DFT results

rMS-RPBEl gives orthorhombic HfCrP (001) [Pnma] (3.7-Å-thick slab) a density of electronic states g(E) within roughly 0.2 eV on either side of the Fermi level of 0.773 states/eV per atom, a spin polarization around the Fermi energy of -13.13 % and a largest single-site spin moment (m<sub>max</sub>) of 0.730 Bohr magnetons.
r²SCAN predicts that orthorhombic TaRh<sub>2</sub> [Cmmm] has a density of electronic states g(E) within roughly 0.2 eV on either side of the Fermi level of 0.453 states/eV per atom.
LDA gives a (110)-oriented film of Co<sub>2</sub>Pt (~7 Å thick ({100} of the parent cubic lattice), outermost Co replaced by Rh) a density of electronic states g(E) within roughly 0.2 eV on either side of the Fermi level of 1.520 states/eV per atom, a spin polarization around the Fermi energy of -13.95 % and a largest single-site spin moment (m<sub>max</sub>) of 1.815 Bohr magnetons.
PBEsol predicts that tetragonal MnGa<sub>3</sub> (100) [P4<sub>2</sub>/mnm] (12.3-Å-thick slab) has a density of electronic states g(E) within roughly 0.2 eV on either side of the Fermi level of 0.533 states/eV per atom, a spin polarization around the Fermi energy of 31.30 % and a largest single-site spin moment (m<sub>max</sub>) of 2.561 Bohr magnetons.